PBEsol on HSE06 geometries run on α-quartz silica [P3_221], complex of a substitutional F impurity at the O site and a substitutional Zr impurity at the Si site, charge 0, spin 1/2, about C1 symmetry, nucleus: O with 1 Si at 1.60 Å and 1 Zr at 1.93 Å, 1.93 Å from the atom with the most spin (remark: this charge is never the stable one) finished: ¹⁷O A_iso = 2.82 MHz, anisotropic ¹⁷O hyperfine coupling constant b (A∥ = a + 2b) = -1.05 MHz, ¹⁷O quadrupolar coupling constant C_Q = -2.11 MHz, spin density integrated over the atom's Voronoi cell = 0.020 electrons
r2SCAN on HSE06 geometries run on m-hafnium oxide, complex of a substitutional Mg impurity at the Hf site and a Li interstitial, charge 0, spin 1/2, about C1 symmetry, nucleus: O with 1 Li at 2.01 Å, 2 Hf at 2.03 to 2.13 Å and 1 Mg at 2.07 Å, 2.68 Å from the atom with the most spin (remark: this charge is never the stable one; in a test radical the isotropic part was over 25% off the all-electron value) finished: ¹⁷O A_iso = -11.2 MHz, anisotropic ¹⁷O hyperfine coupling constant b (A∥ = a + 2b) = -9.71 MHz
PBEsol on HSE06 geometries run on α-alumina, complex of a substitutional Ga impurity at the Al site and a substitutional Mg impurity at the Al site, charge 0, spin 1/2, about C1 symmetry, nucleus: O with 4 Al at 1.88 to 2.03 Å, 2.48 Å from the atom with the most spin finished: ¹⁷O A_iso = -11.2 MHz, anisotropic ¹⁷O hyperfine coupling constant b (A∥ = a + 2b) = -25.8 MHz, ¹⁷O quadrupolar coupling constant C_Q = -1.10 MHz, spin density integrated over the atom's Voronoi cell = 0.160 electrons
r2SCAN on HSE06 geometries run on monoclinic zirconia [P2_1/c], substitutional Ga impurity at the Zr site, charge 0, spin 1/2, about C1 symmetry, nucleus: O with 1 Ga at 1.91 Å and 2 Zr at 2.03 to 2.15 Å, 2.74 Å from the atom with the most spin (remark: a lower, rearranged state exists; in a test radical the isotropic part was over 25% off the all-electron value) finished: ¹⁷O A_iso = -5.51 MHz, anisotropic ¹⁷O hyperfine coupling constant b (A∥ = a + 2b) = -5.67 MHz
DD-PBE0 on HSE06 geometries run on rutile titanium dioxide, substitutional Rh impurity at the Ti site, charge 0, spin 1/2, about C2h symmetry, nucleus: O with 3 Ti at 1.94 to 1.98 Å, 4.08 Å from the atom with the most spin, mean of 4 alike, the higher in isotropic coupling's size of 2 such finished: ¹⁷O A_iso = -0.64 MHz, anisotropic ¹⁷O hyperfine coupling constant b (A∥ = a + 2b) = -0.85 MHz, ¹⁷O quadrupolar coupling constant C_Q = 1.45 MHz, spin density integrated over the atom's Voronoi cell = 0.004 electrons
PBEsol on HSE06 geometries run on monoclinic gallium oxide, complex of a substitutional Ca impurity at the Ga site and a substitutional Zr impurity at the Ga site, charge +1, spin 1/2, on the Ga site with 6 O at a mean 2.00 Å and the Ga site with 6 O at a mean 2.00 Å, about C1 symmetry, nucleus: O with 2 Ga at 1.91 to 2.07 Å and 1 Ca at 2.29 Å, with the most spin finished: ¹⁷O A_iso = -24.5 MHz, anisotropic ¹⁷O hyperfine coupling constant b (A∥ = a + 2b) = -76.3 MHz, ¹⁷O quadrupolar coupling constant C_Q = -7.03 MHz, spin density integrated over the atom's Voronoi cell = 0.521 electrons
DD-PBE0 on HSE06 geometries run on tetragonal strontium titanate, substitutional Zn impurity at the Ti site, charge -1, spin 1/2, about C1 symmetry, nucleus: O with 2 Ti at 1.89 to 2.08 Å and 3 Sr at 2.70 to 2.79 Å, 5.1 Å from the atom with the most spin (remark: this charge is never the stable one; some of the distortion may be the host's own) finished: ¹⁷O A_iso = -5.40 MHz, anisotropic ¹⁷O hyperfine coupling constant b (A∥ = a + 2b) = -6.98 MHz, spin density integrated over the atom's Voronoi cell = 0.042 electrons
r2SCAN on HSE06 geometries run on magnesium oxide, complex of a substitutional B impurity at the Mg site and a substitutional Na impurity at the Mg site, charge -1, spin 1/2, about Cs symmetry, nucleus: O with 1 B at 1.52 Å, 4 Mg at 2.08 to 2.44 Å and 1 Na at 2.19 Å, 1.52 Å from the atom with the most spin, mean of 2 alike (remark: in a test radical the isotropic part was over 25% off the all-electron value) finished: ¹⁷O A_iso = -67.6 MHz, anisotropic ¹⁷O hyperfine coupling constant b (A∥ = a + 2b) = -5.85 MHz
hybrid DFT (HSE06) run on ordered Hf0.5Zr0.5O2 [Pc], substitutional Mn impurity at the Hf site, polar orthorhombic phase, Hf and Zr in alternate (001) planes, charge 0, spin 3/2, about C1 symmetry, nucleus: O with 1 Mn at 2.00 Å, 1 Hf at 2.13 Å and 2 Zr at 2.13 to 2.31 Å, 2.0 Å from the atom with the most spin finished: ¹⁷O A_iso = 0.85 MHz, anisotropic ¹⁷O hyperfine coupling constant b (A∥ = a + 2b) = 2.52 MHz, ¹⁷O quadrupolar coupling constant C_Q = -2.83 MHz, EFG asymmetry (V_xx − V_yy)/V_zz = 0.44, spin density integrated over the atom's Voronoi cell = -0.034 electrons, spin-up minus spin-down s occupation in the atom's PAW sphere = -0.001 electrons
PBEsol on HSE06 geometries run on C-type yttrium oxide, complex of a substitutional Ca impurity at the Y site and a substitutional Zr impurity at the Y site, charge -1, spin 1/2, on the Y site with 6 O at a mean 2.28 Å and the Y site with 6 O at a mean 2.28 Å, about C1 symmetry, nucleus: O with 1 Zr at 2.17 Å, 2 Y at 2.26 to 2.35 Å and 1 Ca at 2.44 Å, 2.17 Å from the atom with the most spin finished: ¹⁷O A_iso = -15.3 MHz, anisotropic ¹⁷O hyperfine coupling constant b (A∥ = a + 2b) = -1.75 MHz, ¹⁷O quadrupolar coupling constant C_Q = -1.32 MHz, spin density integrated over the atom's Voronoi cell = 0.015 electrons
DD-PBE0 on HSE06 geometries run on HfSiO4 [I41/amd], P on Si's site next to P on Si's site, charge -1, spin 1/2, about C1 symmetry, nucleus: O with 1 P at 1.72 Å and 2 Hf at 2.11 to 2.12 Å, 1.72 Å from the atom with the most spin, the lower in isotropic coupling's size of 2 such (remark: this charge is never the stable one) finished: ¹⁷O A_iso = -46.4 MHz, anisotropic ¹⁷O hyperfine coupling constant b (A∥ = a + 2b) = -14.4 MHz, ¹⁷O quadrupolar coupling constant C_Q = -3.83 MHz, spin density integrated over the atom's Voronoi cell = 0.097 electrons